With DFT-HSE06, we obtain for a neutral O vacancy (site 1 of 3) in Sr2TiPbO6 in P21/c (40-atom cell, from the pure elements) an energy of formation of 2.2 eV.
With DFT-PBEsol, we obtain for the neutral point defect Zn$_{i}$ in Zn$_{4}$S$_{3}$Te in Amm2 (32-site supercell, all Δμ = 0 relative to the elemental phases) an energy of formation of 2.4 eV.
With DFT-r2SCAN, we obtain for the neutral point defect V$_{Si}$ (site 1 of 2) in Sn$_{3}$Ge$_{3}$Si in P1 (42-site supercell, all Δμ = 0 relative to the elemental phases) an energy of formation of 1.7 eV.
Calculations on a neutral Zn-on-In antisite in ZnIn2 in Fm-3m (24-atom cell, Zn-rich) with r2SCAN+rVV10 yield an energy of formation of 0.3 eV.
Calculations on the neutral point defect In$_{Al}$ (site 1 of 2) in Al$_{2}$InSc$_{2}$N$_{5}$ in Imm2 (50-site supercell, all Δμ = 0 relative to the elemental phases) with r2SCAN+D3(BJ) yield an energy of formation of 3.2 eV.
With DFT-r2SCAN, we obtain for a neutral S-on-Se antisite (site 1 of 3) in Sc4SSe5 in C2/m (30-atom cell, from the pure elements) an energy of formation of -0.3 eV.
Calculations on the neutral point defect Zn$_{i}$ in Zn$_{4}$Pt$_{3}$La$_{2}$Mg in P-4m2 (30-site supercell, all Δμ = 0 relative to the elemental phases) with DFT-HSE06 (remark: doubtful: it includes the strain energy of another functional's geometry) yield an energy of formation of 0.9 eV.
With r2SCAN+rVV10, we obtain for the neutral point defect Cs$_{K}$ in ScK$_{2}$CsP$_{2}$O$_{8}$ in P-3m1 (28-site supercell, all Δμ = 0 relative to the elemental phases) (remark: doubtful: it includes the strain energy of another functional's geometry) an energy of formation of 0.5 eV.
Calculations on the neutral point defect V$_{Sc}$ in ScGe$_{3}$ in Cmcm (in the germanium-rich limit, using a cell of 32 atoms) with DFT-r2SCAN yield an energy of formation of 2.1 eV.
With DFT-r2SCAN, we obtain for the neutral point defect V$_{Au}$ in Au$_{2}$Ni$_{7}$ in P-31m (in the gold-rich limit, using a cell of 27 atoms) an energy of formation of 0.1 eV.
With DFT (LDA), we obtain for a neutral W vacancy (site 2 of 3) in W3Mo in C2/m (32-atom cell, Mo-rich) (remark: doubtful: it includes the strain energy of another functional's geometry) an energy of formation of 3.6 eV.
With DFT-r2SCAN, we obtain for the neutral point defect Au$_{V}$ in AuPt$_{9}$V$_{2}$ in P4/mmm (24-site supercell, all Δμ = 0 relative to the elemental phases) (remark: doubtful: it includes the strain energy of another functional's geometry) an energy of formation of 2.9 eV.